crystal  symmetry  functional  theoretical density [g/cm3]  energy above the lowest-energy combination of other phases [meV atom⁻¹]  cohesion energy [eV atom⁻¹]  electronic density of states at the Fermi level N(EF) [per eV per atom]
Mn2NZn  No. 63  r2SCAN meta-GGA  6.69  16  3.57  0.30